DFT results

Q: What does ωB97M-V//r²SCAN+rVV10 give for MeSH adsorbed on Si0.5Ge0.5(100)-(2×1), with one H on each dimer atom (molecular adsorption, coverage 0.82 nm⁻²) (remark: not checked against measurements; one random arrangement of the alloy)?
A: The binding energy to the surface (negative if bound) is -0.27 eV.